Crystal & System & Theory & Change in the supercell dipole moment along the outward surface normal from the pre-reaction surface to the TS [e Å] & Hirshfeld charge at the TS geometry of the H atom taking part in the reaction [e] & Hirshfeld charge at the TS geometry of the C atom taking part in the reaction [e] \\
\hline
otherwise H-covered Si(111) & reaction CH3* + H* → CH4(g) (recombinative desorption) at two neighbouring top atoms (Si-CH3 and Si-H), 1.15 nm² cell & r2SCAN+rVV10 & 0.13 & 0.02 & -0.15 \\